Simulation summary

Task: estimate the r²SCAN+rVV10 result for the (001) surface of GdSBr in Pmmn.
Answer: E_vac − E_VBM 7.1 eV